Computed values

compound & symmetry & system & method & remark & result \\
\hline
interface diffusion of Mg along the Rh(111)‖3C-SiC(111) coincidence interface (Si-terminated 3C-SiC) & - & commensurate 4:3 interface supercell, rotated 30°, SiC strained 0.7%/0.7% & DFT (r2SCAN) & this method missed its lab check; an idealized interface & Q ∥ [-101] (incl. any defect formation) 3.25 eV; Q ∥ [1-21] (incl. any defect formation) 3.25 eV; minimum activation energy over directions, referenced to bulk diffusion -0.34 eV; Q_gb,min − Q_bulk + E_seg -0.67 eV \\
aqueous cleavage of the Si-H bond in SiH2(NH2)-H (cluster model of H-rich nitride or polysilazane) by OH⁻ & - & 3 additional explicit H₂O, etchant at 1 mol L⁻¹, associative reaction path & PBE0-D3(BJ)/SMD//B3LYP-D4 & this method missed its lab check & activation free energy at 25 °C (largest rise from the reactants or any earlier minimum) 44.7 kJ mol⁻¹; log10(k_Eyring/s⁻¹) per bond at 25 °C with 1 mol/L etchant 5.0 \\
homogeneous gas reaction in which TaI5 and SiH(CH3)3 swap ligands to yield TaHI4 and SiI(CH3)3 & - & - & PW6B95-D3(BJ)//ωB97X-D3(BJ) & not checked against measurements & enthalpy of the singlet transition state relative to the separated reactants at 298 K 31.9 kJ mol⁻¹ \\
clean β-Si3N4(0001) surface & - & Ti atom (in C6H18N3Ti; bonded to 3 N, and to 3 N of the surface) of reacted Ti(NMe2)4 (split into C6H18N3Ti (on N and Si) and C2H6N (on Si)), adsorbed at an areal density of 0.67/nm² & r2SCAN ΔSCF on r2SCAN+rVV10 geometries & not checked against measurements; the surface is metastable, as it has a lower form; other products may be lower; less sure for a transition metal in a compound & initial-state part of the Ti 2p3/2 shift (relative to Ti bonded to 4 N in gaseous Ti(NMe2)4) 3.50 eV \\
GaN(10-10) slab whose top Ga atoms each carry one NH2 and whose top N atoms each carry one H & - & reaction N-H* + TiCl4 → N-TiCl3* + HCl (first ligand exchange), simulation cell of area 0.99 nm² & r2SCAN+rVV10 & not checked against measurements & reactant adsorption energy (negative if bound) -1.91 eV; energy of reaction ΔE_r (reactants and products both separated) -0.68 eV; reaction energy ΔE from non-interacting reactants to adsorbed products, desorption not included -1.23 eV; gaseous product desorption energy 0.54 eV \\
amorphous multicomponent oxide with In, Ga and Zn cations in a mole ratio of 10:1:1 & - & O atom (bonded to 4 In; 3.34 Å from the defect) at an O vacancy holding one H (charge +1; as H on metal; the missing O was bonded to 3 In and 1 Ga; nearest metals Ga at 1.9 Å, In at 2.3 Å, In at 2.5 Å, In at 2.8 Å and In at 3.5 Å) & HSE06 on r2SCAN geometries & such values missed their lab check; a learned potential made the glass & ¹⁷O quadrupole coupling constant (C_Q) 3.75 MHz \\
reaction Pt(CH3)3(Cp)* → Pt(cyclo[CCHCHCHCH])(CH3)3* + H* on Si-terminated PtSi(011) (axes b < a < c) precovered with 2.5 H per nm² & - & A = 1.58 nm² & harmonic transition-state theory on optB88-vdW//rev-vdW-DF2 & the same calculation in rev-vdW-DF2 missed its lab check on clean surfaces' barriers; may be too fast, as any rise to the separated fragments isn't counted & lg(k_fwd/s⁻¹) at 200 °C 6.9; lg(k_fwd/s⁻¹) at 300 °C 7.8; lg(k_fwd/s⁻¹) at 400 °C 8.5 \\
silicon-I & - & Na_i–Au_Si complex, charge state -1, total spin 1/2, approximate point group C1 & hybrid DFT (HSE06) & - & net spin magnetization summed over all Au sites 0.19 electrons; net spin magnetization summed over all Na sites 0.01 electrons; net spin magnetization summed over all Si sites 0.80 electrons \\
the reaction (CH3)2NNH2* → N(CH3)2* + NH2* on Rh(111) precovered with 1.9 (Cp) per nm² & - & 1.57 nm² cell & harmonic transition-state theory on r2SCAN+rVV10//rev-vdW-DF2 & the same calculation in rev-vdW-DF2 missed its lab check on clean surfaces' barriers; any barrier to entering the layer is left out; the slab's lower magnetic state isn't used; may be too fast, as any rise to the separated fragments isn't counted & log10 of the reactive sticking probability at 300 °C, assuming no blocking by the layer 0.0 \\
pristine Ti(0001) & - & surface Ti atom (bonded to 10 Ti, and to 2 C, 2 O and Mo of the adsorbate; 0.1 Å below the adsorbate-free surface's top heavy atom) beside reacted Mo(CO)6 (split into C4MoO4 (on Ti), C (on Ti), O (on Ti) and CO (on Ti)), adsorbed at an areal density of 0.84/nm² & r2SCAN on r2SCAN+rVV10 geometries & other products may be lower & Ti Bader charge (ground state) 0.91 e; Bader atomic charge q(Ti) in the core-hole final state, hole charge counted 0.40 e \\
Si(001)/SiO2/HfO2 stack & - & O atom (bonded to 3 Hf at 1.99 to 2.68 Å; 2.5 Å from the defect's centre; 3.3 Å into the amorphous HfO2 from the SiO2/HfO2 interface nearest the channel's upper face) at an O vacancy (charge 0; 1.6 Å into the amorphous HfO2 from the SiO2/HfO2 interface nearest the channel's upper face) in a stack & PBEsol ΔSCF on HSE06 geometries & atoms' shifts narrowly missed their lab check; one small model of the interface; atoms move off their sites; the defect has rebonded away from its first site; a final state kept from drawing electrons into an empty level; includes this model's interface dipole & ΔE_B(O 1s) relative to the average inside the defect-free amorphous SiO2 on the upper channel surface -2.42 eV; initial-state ΔE_B of O 1s relative to the mean line in amorphous SiO2 on the channel's upper surface without the defect -0.93 eV; final-state effect on the O 1s core-level shift relative to the mean O 1s line of pristine amorphous SiO2 on the channel's upper face -1.49 eV \\
hydroxylated monoclinic HfO2(001), with 7.6 bridging OH per nm², then modified (OH replaced by Cl: 5.7 per nm²) & - & recoil ejection of HfCl from the surface, Hf at z_top − 2.52 Å (z_top = highest atom), HfCl kicked as one unit along the outward normal with its shared ligands, bonded to the surface via 4 Hf-O, 1 Hf-Cl and 1 Cl-Hf, A = 1.06 nm², T = 0 K & RPBE on r2SCAN geometries & not checked against measurements & energy required to fully detach neutral HfCl without re-optimisation of either fragment 16.69 eV \\
amorphous Ga-Zn oxide (Ga:Zn = 1:5) & - & O atom (bonded to 4 Zn; 2.50 Å from the defect) at an O vacancy (charge +2; the missing O was bonded to 4 Zn; nearest metals Zn at 1.6 Å, Zn at 1.9 Å, Zn at 2.2 Å, Zn at 2.5 Å and Zn at 3.1 Å) & DFT (r2SCAN) & not checked against measurements; a learned potential made the glass; includes a lasting rearrangement of the glass; without the cell's charged background, about 0.2 eV higher per unit of positive charge; with the core hole its sign may differ & initial-state O 1s core-level shift (CLS) from the mean O binding energy in the defect-free film 0.28 eV; initial-state oxygen 1s core-electron binding energy minus that of the same atom without the defect 0.28 eV \\
α-cristobalite SiO2(101) with 4.9 F per nm² & - & ligand transfer F* + CH3COOH → CH3COO* + HF, which hands CH3COO to a top Si atom (originally bonded to 3 O and 1 F), 1.63 nm² cell & r2SCAN+rVV10 & - & zero-point correction to the activation barrier from the adsorbed state -0.06 eV; ZPE correction to E_TS (referenced to separated reactants) -0.02 eV; zero-point correction to the adsorption energy before reaction 0.04 eV; difference in zero-point vibrational energy between the separated products and the separated reactants -0.09 eV \\
4H-silicon carbide & - & Si_C–Mg_Si complex, 4H polytype, charge -1, C3v symmetry, local vibrational mode: the 2nd highest of 4, mostly of atoms other than the defect's Mg, 2-fold degenerate, in a phonon gap & PBEsol at r2SCAN's lattice & its lab check passed, but had no case like this & harm. freq. 693 1/cm \\
amorphous multicomponent oxide with In, Ga and Zn cations in a mole ratio of 4:1:1 & - & O atom (bonded to 2 In, 1 Ga and 1 Zn; 3.72 Å from the defect) at an O vacancy (charge +2; the missing O was bonded to 4 In; nearest metals In at 2.0 Å, In at 2.3 Å, In at 2.5 Å, In at 2.6 Å and In at 3.1 Å) & LAK on r2SCAN geometries & such values missed their lab check; a learned potential made the glass; includes a lasting rearrangement of the glass & ¹⁷O quadrupole coupling constant (C_Q) -1.38 MHz \\
reaction of the F⁻ ion with Si(SiH3)3-H (a cluster model of Si) in water that breaks the Si-H bond & - & 6 additional explicit H₂O, etchant at 1 mol L⁻¹, associative reaction path & B3LYP-D4/C-PCM & this method missed its lab check & ΔG at 25 °C from the lower to the upper of the two points defining the ωB97M-V barrier 124.9 kJ mol⁻¹ \\
a 6-atom Fe cluster on a free monolayer of MoS2, with one top S in 16 missing & - & lowest form found, unreacted with the surface & DFT (PBEsol) & the same calculation in r2SCAN+rVV10 missed its lab check; each separated part has a vacancy of its own; rests on an intact structure that is metastable against reacting with the surface & energy cost of dividing into two surface-bound clusters with 4 and 2 atoms 0.43 eV; energy cost of dividing into two surface-bound clusters with 3 and 3 atoms -0.24 eV \\
pristine Ir(111) & - & Si atom (in C8H20N2Si; bonded to 2 N, and to 2 Ir of the surface) of reacted SiH2(NEt2)2 (split into C8H20N2Si (on Ir) and 2 × H (on Ir)), adsorbed at an areal density of 0.63/nm² & RPBE ΔSCF on r2SCAN+rVV10 geometries & not checked against measurements; other products may be lower & core-level Si 2p3/2 binding-energy shift (relative to Si bonded to 2 H and 2 N in gaseous SiH2(NEt2)2, after adding the adsorbate-free surface's work function) -0.37 eV \\
ordered Hf0.5Zr0.5O2 & Pc, no. 7 & Si_Hf, net spin moment: 0 μB for charge 0, 1 μB for charge -1, metastable defect configuration for charge 0 & HISS & the host also self-traps holes; such values missed their lab check & E_em for hole capture at q = -1 (vertical, if radiative) 3.18 eV \\
cleavage of the Al–N bond by NH3 in water for the Al(OH)2(H2O)-NHAl(OH)2(H2O) cluster model of AlN & - & 3 extra explicit H2O, [etchant] = 1 M, incoming ligand coordinates to the metal first & LC-ωPBE-D3(BJ)/SMD//B3LYP-D4 & this method missed its lab check; includes the metal's uptake of water; the metal may hold too few waters; forms with a further bridge, which can be much lower, were left out & free energy at 25 °C of the intermediate with the bond unbroken and a new non-aqua ligand on the metal centre, relative to the isolated reactants -14.9 kJ mol⁻¹; G(TS2) − G(separated reactants) for the Al–N bond-breaking step at 25 °C 44.5 kJ mol⁻¹; G_rel of the product complex (25 °C, reference: infinitely separated reactants) -49.8 kJ mol⁻¹ \\
Al(C2H5)2Cl* → Al(C2H5)2* + Cl* on Al/Cu-terminated η2-CuAl(001) (axes b < c < a) & - & - & r2SCAN+rVV10//rev-vdW-DF2 & this method puts whole depositions too far uphill & ΔE of reaction with adsorbates at infinite separation 0.26 eV \\
near-interfacial oxygen vacancy in the SiO2/Ge(001) system & - & 1.7 Å into the amorphous SiO2 from interface 2, at a site bonded to 2 Si, Fermi level at the VBM of Ge, against O2 molecules & hybrid DFT (HSE06) & one site in one model; not checked against measurements & formation energy of the defect with charge q = 0 5.52 eV \\
6-atom Re cluster on θ-TaN(0001) terminated by one monolayer of NH in the next N positions & - & best structure from the search, no reaction with the substrate & RPBE & the same calculation in r2SCAN+rVV10 missed its lab check; a lower flat form between the capping groups may have been missed; rests on an intact structure that is metastable against reacting with the surface; an idealized termination & per-atom dissociation energy of the supported cluster into isolated adatoms 1.87 eV; energy per atom relative to the bulk metal 2.90 eV; per-atom atomisation energy of the adsorbed cluster into gas-phase atoms, leaving the clean slab 4.15 eV; energy cost of dividing into two surface-bound clusters with 4 and 2 atoms 3.49 eV; energy cost of dividing into two surface-bound clusters with 3 and 3 atoms 2.16 eV \\
aqueous H3PO4 etching of the Ge-O bond in a Ge(GeH3)3-OGeH3 cluster modelling native germanium oxide & - & 3 additional explicit H₂O, etchant at 1 mol L⁻¹, associative reaction path & r2SCAN-D4/SMD//B3LYP-D4 & this method missed its lab check; the change with temperature is unreliable & log10(k_Eyring/s⁻¹) per bond at 80 °C with 1 mol/L etchant 1.8; log10(k_Eyring/s⁻¹) per bond at 160 °C with 1 mol/L etchant 2.1 \\
IGZO & P2/m, no. 10 & V_Zn–Al_Zn complex, cation-ordered cell, M = 1 μB at charge +2, M = 0 μB at charge +1 & hybrid DFT (HSE06) & one charge is never the lowest (negative U) & transition level ε(2+/+) measured from the VBM 1.04 eV; transition level ε(2+/+) measured down from the CBM 1.98 eV \\
an O vacancy with added F near the interface of SiO2 on Si0.5Ge0.5(001) strained to Si & - & 0.3 Å into the Si0.5Ge0.5 from interface 1 & DFT (r2SCAN) & one site in one model; not checked against measurements & E_bind(F) referenced to F interstitial 8.4 Å deep in Si0.5Ge0.5, E_F at valence-band maximum of Si0.5Ge0.5, positive for binding 1.80 eV; energy to release F into an interstitial site 8.4 Å into Si0.5Ge0.5, Fermi level mid-gap in Si0.5Ge0.5 1.71 eV; binding energy (positive if bound) relative to interstitial F 8.4 Å into the Si0.5Ge0.5, Fermi level at the CBM of Si0.5Ge0.5 1.71 eV \\
interface diffusion of B along the Ir(111)‖3C-SiC(111) coincidence interface (Si-terminated 3C-SiC) & - & commensurate 4:3 interface supercell, rotated 30°, SiC strained 1.9%/1.9% & DFT (r2SCAN) & this method missed its lab check; an idealized interface & Q ∥ [-101] (incl. any defect formation) 2.16 eV; Q ∥ [1-21] (incl. any defect formation) 2.16 eV; minimum activation energy over directions, referenced to bulk diffusion -0.24 eV; Q_gb,min − Q_bulk + E_seg -1.44 eV \\
In-Ga-O in the amorphous phase (In:Ga at. ratio 1:5) & - & Ga atom (with a share of the trapped electrons; neighbours O at 1.89, 1.92 and 1.92 Å; H at 2.13 Å; nearest metal Ga at 2.39 Å; 1.44 Å from the defect) at an O vacancy holding one H (charge -1; as H on metal; the missing O was bonded to 1 In and 2 Ga; nearest metals Ga at 1.4 Å, Ga at 1.6 Å, In at 2.4 Å, Ga at 2.9 Å and Ga at 3.4 Å) & DFT (r2SCAN) & such values missed their lab check; a learned potential made the glass; metals trap two of the electrons, and in HSE06 such forms are almost never as stable as charge +1 & quadrupole interaction constant C_Q of the ⁷¹Ga nucleus -27.6 MHz; η (EFG) 0.26 \\
interstitial F at the Σ5 (310)[001] symmetric tilt grain boundary in fluorite CoSi2 & - & with 1.12 solute atoms per square nanometre & RPBE & not checked against measurements; a lower structure may exist & segregation energy from the same sort of site in bulk CoSi2 (negative if bound) at the most stable site -1.36 eV \\
amorphous In-Ga-Zn oxide (In:Ga:Zn = 1:3:6) & - & In atom (bonded to 6 O; to 5 O without the defect; 2.75 Å from the defect) at interstitial H (charge -1; as a hydroxyl; nearest metals Zn at 2.3 Å, Zn at 2.3 Å, Zn at 2.6 Å, Zn at 2.7 Å and In at 2.8 Å) & HSE06 on r2SCAN geometries & such values missed their lab check, which had only other elements; a learned potential made the glass; metals trap two of the electrons, and in HSE06 such forms are almost never as stable as charge +1 & ¹¹⁵In quadrupole coupling C_Q (eQV_zz/h) 125 MHz \\
PtO(CH2CHCH2)* dissociation into PtO* and CH2CHCH2* on Pt(111) & - & - & RPBE//rev-vdW-DF2 & this method puts whole depositions too far uphill & ΔE of reaction with adsorbates at infinite separation -0.35 eV \\